monoclinic ZnWO4, ruthenium at the tungsten position, 1 in 4 | SOGGA | computed widest gap in the density of states around EF: 1.194 eV | computed HOMO-LUMO gap: 0.117 eV
monoclinic Zr6Si2O15F (space group Cm, #8), far pair | r2SCAN (remark: doubtful: the cells may differ in a second way, such as a distortion that only some of them made, so their differences needn't come from the stated change) | lattice constant a: 21.66 angstrom | unit cell dimension b: 6.968 angstrom | c-axis length: 7.158 angstrom
rhombohedral Te4O9 (space group R-3, #148) | MACE-MPA-0 (machine-learned potential) (remark: doubtful: it includes the strain energy of another functional's geometry) | formation energy: -1.14 eV/atom
monoclinic SiO2 (space group Cc, #9), bromine at the oxygen position (site 2 of 4), 1 in 24 | PBEsol+D3(BJ) (remark: doubtful: it includes the strain energy of another functional's geometry) | substitutional energy: 5.33 eV
monoclinic HfSn3S2Se6 (space group Pm, #6), chlorine at the sulfur position (next to 3 Sn), 1 in 8 | PET-OMat-S+D3(BJ) (machine-learned potential) | substitutional energy: -1.05 eV
AuCuF6 (space group R-3), (11-20) surface, 10.6 Å film | N12 (remark: doubtful: it includes the strain energy of another functional's geometry) | surface energy: 0.50 J/m2
rhombohedral Cu4GaP10 (space group R3m, #160), lithium at the copper position (6-fold site), 1 in 8 | PBEsol | average DOS within approximately ±0.4 eV of the Fermi level: 0.333 states/eV per atom
Mg3Y3CuGe2 (space group P-62m), neutral Y vacancy, 27-atom cell | r2SCAN | average DOS within approximately ±0.4 eV of the Fermi level: 0.331 states/eV per atom
NiBi2F8, Sn substituting for Bi in a sheet, 1 in 6 | r2SCAN+rVV10 (remark: not the ground state) | net spin magnetisation per cell: 7 Bohr magnetons | maximum local spin moment: 1.752 Bohr magnetons
tetragonal Y2HfN3 (space group I4/mmm, #139), neutral nitrogen monovacancy (next to 4 Hf and 2 Y), 30-atom cell | r2SCAN | average DOS within approximately ±0.4 eV of the Fermi level: 0.207 states/eV per atom
YBi3O4Se2 (space group Amm2) | HSE06 | mean separation ⟨d⟩ between yttrium and its 4 closest neighbors: 2.274 angstrom
rock-salt BaO (space group Fm-3m) | r2SCAN | computed widest gap in the density of states around EF: 2.370 eV | computed HOMO-LUMO gap: 2.370 eV [lab value: band gap = 4.2 eV (single crystal)]
cubic CdO (111) (space group Pm-3n, #223), 7.2 Å film | r2SCAN | surface energy: 0.66 J/m2 [lab value: CdO (Fm-3m): mean surface energy = 0.5 J/m² (rough surface enthalpy from heat of dissolution of powder, heat of solution calorimetry)]
orthorhombic Nb2MoReS8 (space group Imm2, #44), selenium at the sulfur position (site 3 of 4), 1 in 16 | optB88-vdW (remark: doubtful: the average over energy may be far from the value at the Fermi level itself, and can even change the other way) | average DOS within approximately ±0.4 eV of the Fermi level: 0.506 states/eV per atom
monoclinic RbC3O3 (space group C2/m, #12), neutral rubidium monovacancy, 28-atom cell | r2SCAN+D4 | net spin magnetisation per cell: 1 Bohr magnetons | maximum local spin moment: 0.101 Bohr magnetons
InAl5As6 (space group C2), neutral As interstitial, 48-atom cell, from the pure elements | r2SCAN | formation enthalpy: 3.27 eV